{"formula": "Sn2BeZnCs4Te8", "sg": "No. 9", "xc": "r2SCAN+rVV10", "cell volume per atom [Å3/atom]": 40}
{"formula": "ordered Ga0.5Al0.5P", "sg": "No. 122", "case": "temperature: 300, grain: 20, mass of: Al, mass: 69.7", "xc": "Boltzmann equation in r2SCAN, with Al's mass set to 69.7", "coherence fraction κC/(κP + κC) at 300 K from r2SCAN BTE calculations with one element's mass modified [%]": 0.55, "four-phonon scattering fraction for heat-carrying modes at 300 K from the Boltzmann transport equation with r2SCAN and an altered atomic mass for one element [%]": 17.1, "κ-weighted median phonon MFP at 300 K with mass substitution on one element (Boltzmann transport, r2SCAN meta-GGA) [nm]": 897.5, "lattice thermal conductivity along the a axis at 300 K from the Boltzmann transport equation in r2SCAN with the atomic mass of one element changed [W/m·K]": 105.76, "b-axis lattice thermal conductivity at 300 K (BTE, r2SCAN) with the atomic mass of one element changed [W/m·K]": 105.76, "r²SCAN Boltzmann transport lattice thermal conductivity κ_lat along c at 300 K with an artificial mass for one element [W/m·K]": 100.38}
{"formula": "TiCoTe", "sg": "No. 216", "xc": "r2SCAN, from the Fermi surface", "average plasma frequency [eV]": 2.84}
{"formula": "AgBi5Te2", "sg": "R3m", "xc": "HSE06, intrinsic part, bands filled at 300 K", "spin-Hall conductivity (SHC) at the HSE06 level [ħ/e S/cm]": 457, "unconventional spin Hall conductivity (HSE06, spin polarisation along the spin flow) [ħ/e S/cm]": 226}
{"formula": "Zr5ThGe2O16", "sg": "No. 111", "xc": "r2SCAN meta-GGA", "cell volume per atom [Å3/atom]": 12}
{"formula": "TlYS2", "sg": "R-3m", "xc": "r2SCAN+rVV10", "cell volume per atom [Å3/atom]": 26}
{"formula": "ZnHf2Zr3Ta2O16", "sg": "P-1", "case": "(-411) surface", "xc": "r2SCAN meta-GGA", "surface energy per unit area [J m-2]": 1.3}
{"formula": "In4S3", "sg": "No. 12", "case": "temperature: 300", "xc": "r2SCAN meta-GGA", "c-axis lattice thermal conductivity at 300 K from the Boltzmann transport equation with r2SCAN [W/m·K]": 0.39}
{"formula": "ordered CuSn0.75Ge0.25", "sg": "No. 187", "xc": "linear response in r2SCAN", "λ": 0.45}
{"formula": "high-pressure orthorhombic tungsten dioxide", "case": "temperature: 300", "xc": "HSE06 hybrid DFT", "lattice thermal conductivity along the c axis at 300 K (BTE, HSE06) [W/m·K]": 23.01, "HSE06 gain in phonon thermal conductivity at 300 K on removing isotope scattering [%]": 1.9}
{"formula": "Nb2Fe2Pb3BaO12", "sg": "No. 102", "xc": "r2SCAN, at 0 K, by one route", "spontaneous polarization [μC/cm²]": 83.6}
{"formula": "Bi3BaGe3As5O24", "sg": "No. 143", "case": "temperature: 300", "xc": "HSE06 hybrid DFT", "lattice thermal conductivity along the c axis at 300 K (BTE, HSE06) [W/m·K]": 2.96}
{"formula": "Co7NbTiHf5MgSb8", "sg": "No. 160", "xc": "r2SCAN meta-GGA", "cell volume per atom [Å3/atom]": 19}
{"formula": "MoTa (114)", "sg": "No. 129", "xc": "r2SCAN meta-GGA", "vacuum work function [eV]": 3.9}
{"formula": "SnPtO4", "sg": "No. 113", "xc": "r2SCAN meta-GGA", "ΔHf [eV atom⁻¹]": -1.2}
{"formula": "Bi2O3F", "sg": "No. 38", "xc": "r2SCAN+rVV10", "net magnetic moment μ [μB/atom]": 0.0}
{"formula": "Cu2GaAlSe4", "sg": "I-4", "xc": "HISS", "HISS-predicted energy gap [eV]": 2.28, "calculated difference between the lowest direct and fundamental band gaps (E_dir − Eg) in HISS [eV]": 0.00, "experimental value": "CuAl0.5Ga0.5Se2 (alloy): band gap = 2.21 eV (single crystal, 10 K, from A exciton series, wavelength-modulated reflectivity)"}
{"formula": "Sr2Cs2SbAsO6", "sg": "No. 143", "xc": "r2SCAN meta-GGA", "calculated min. direct gap [eV]": 3.78}
{"formula": "Hf2ZnS4", "sg": "No. 51", "case": "without spin polarization", "xc": "r2SCAN meta-GGA", "density [g/cc]": 6.50, "cohesion energy [eV atom⁻¹]": 5.21, "Fermi-level density of states [per eV per atom]": 0.341}
{"formula": "Cs2CuTaSe4", "sg": "Fddd", "xc": "HSE06 hybrid DFT", "calculated min. direct gap [eV]": 3.20}
{"formula": "ordered Zr0.5Ti0.5C", "sg": "No. 166", "xc": "r2SCAN meta-GGA", "density [g/cc]": 5.83, "signed distance to the hull of all other phases (positive above) [meV per atom]": 64, "cohesion energy [eV atom⁻¹]": 7.33, "Fermi-level density of states [per eV per atom]": 0.13}
{"formula": "indium monotelluride", "sg": "No. 194", "xc": "r2SCAN+rVV10", "density [g/cc]": 5.58, "signed distance to the hull of all other phases (positive above) [meV per atom]": -40, "cohesion energy [eV atom⁻¹]": 2.99, "experimental value": "InTe (I4/mcm): density = 6.29 g/cm³ (298 K)"}
{"formula": "Ti2Cu3Na6GeO12", "sg": "No. 7", "xc": "r2SCAN+U", "remark": "the magnetic order is undecided", "largest atom-resolved magnetic moment [μB]": 0.72, "volume magnetization μ0M [T]": 0.11, "energetic preference for ferromagnetism over the lowest-lying alternative ordering [meV per magnetic atom]": 0.0}
{"formula": "ordered ZnTe0.125Se0.875", "sg": "No. 216", "xc": "HSE06 hybrid DFT", "net magnetic moment μ [μB/atom]": 0.0}